DFT results

[LDA] ReSTe (P-6m2, No. 187): average DOS within approximately ±0.2 eV of the Fermi level = 0.845 states/eV per atom
[rev-vdW-DF2] boron monoselenide (F-43m, No. 216): average DOS within approximately ±0.2 eV of the Fermi level = 0.829 states/eV per atom, avg. Fermi velocity vF = 6.313 10⁵ m/s, ΔE (vs. R-3m phase) = 1074 meV/atom
[LDA] BaRh2S6 (P-31m): average DOS within approximately ±0.2 eV of the Fermi level = 0.513 states/eV per atom
[LDA] Ti4NiGaN2 (P-6m2, No. 187), under uniaxial strain of -0.5% in the [1-100] direction: average DOS within approximately ±0.2 eV of the Fermi level = 0.743 states/eV per atom
[HSE06] Pt2Al3 (P-3m1), +2.4% uniaxial strain along [0001], other dimensions held: average DOS within approximately ±0.2 eV of the Fermi level = 0.150 states/eV per atom, E(ε) − E(0) = 8.626 meV/atom, uniaxial tensile stress (negative in compression) = 6.992 GPa
[PBEsol] BeCu2PbS4 (I-42m, No. 121): average DOS within approximately ±0.2 eV of the Fermi level = 0.358 states/eV per atom
[TASK] IrPtNi3Al5 (P4mm, No. 99), under biaxial strain of +2.4% in the (001) plane, other dimensions fixed: average DOS within approximately ±0.2 eV of the Fermi level = 0.314 states/eV per atom
[r2SCAN+SOC] WMo5N3 (P3m1, No. 156), (0001) in-plane biaxial strain of +3%: average DOS within approximately ±0.2 eV of the Fermi level = 0.611 states/eV per atom, E(ε) − E(0) = 34.87 meV/atom, average in-plane stress (tensile positive) = 13.85 GPa
[optB86b-vdW] Ti2Ir3CuSi4 (P-4m2, No. 115): average DOS within approximately ±0.2 eV of the Fermi level = 0.691 states/eV per atom
[HISS] W2Pt4Ni3 (C2/m, No. 12), under uniaxial strain of +2.4% in the [100] direction: average DOS within approximately ±0.2 eV of the Fermi level = 0.335 states/eV per atom
[optPBE-vdW] Co4Ga3Ge (R3, No. 146): average DOS within approximately ±0.2 eV of the Fermi level = 0.804 states/eV per atom, spin polarisation near the Fermi level = -8.64 %, maximum local spin moment = 0.501 μB
[LDA] FeTi2Si2 (C2/m, No. 12), (001) in-plane biaxial strain of -1%: average DOS within approximately ±0.2 eV of the Fermi level = 0.526 states/eV per atom, E(ε) − E(0) = 3.473 meV/atom, average in-plane stress (tensile positive) = -3.940 GPa
[HSE06] GaAl4P4Bi (R3m, No. 160): average DOS within approximately ±0.2 eV of the Fermi level = 0.049 states/eV per atom
[WC] tungsten(VI) oxide (P6/mmm, No. 191), cell parameters taken from UO3: average DOS within approximately ±0.2 eV of the Fermi level = 0.147 states/eV per atom
[r2SCAN+SOC] Ta3Cr2Mo4 (P-3m1, No. 164), +2.25% strain along the [1-100] axis, no transverse cell relaxation: average DOS within approximately ±0.2 eV of the Fermi level = 0.565 states/eV per atom
[HSE06] MAX-phase V2GaC, under biaxial strain of +2% in the (0001) plane, other dimensions fixed: average DOS within approximately ±0.2 eV of the Fermi level = 0.426 states/eV per atom, E(ε) − E(0) = 13.19 meV/atom, average in-plane stress (tensile positive) = 8.486 GPa